Calculations on Sc₂SnSe₃S (No. 8) with HSE06 yield a direction-averaged hole mass m_h (harmonic mean) of 0.426 m₀ and a formation energy referenced to the C2/m phases of Sc₂SnSe₄ and Sc₂SnS₄ of -4.422 meV/atom.

With r2SCAN+D3(BJ), we obtain for Rb₂LuScS₄ (No. 164) a direction-averaged hole mass m_h (harmonic mean) of 0.622 m₀.

With mBJ, we obtain for Mg₄CdZnO₆ (No. 164) a direction-averaged hole mass m_h (harmonic mean) of 1.880 m₀.

With r2SCAN+D3(BJ), we obtain for K4SeS3 (P3m1) a direction-averaged hole mass m_h (harmonic mean) of 1.071 m₀, a maximum zone-centre vibrational frequency of the computational cell of 456.0 1/cm and a formation energy referenced to the P63/mmc phases of KS and KSe of 4.776 meV/atom.

Calculations on BaCaC4N4S4 (C2) with r2SCAN (remark: doubtful) yield a direction-averaged hole mass m_h (harmonic mean) of 2.061 m₀.

With r2SCAN+D3(BJ), we obtain for SiGe₃S₄Se₄ (No. 44) (remark: doubtful) a direction-averaged hole mass m_h (harmonic mean) of 1.037 m₀.

Calculations on KNaCdS2 (P2/c) with LMBJ (remark: doubtful) yield a direction-averaged hole mass m_h (harmonic mean) of 3.917 m₀.

With PBEsol, we obtain for Au₃PS₄ (No. 31) (remark: doubtful: it relaxed to a cell whose proportions differ from the given one's by over 8%) a direction-averaged hole mass m_h (harmonic mean) of 1.135 m₀.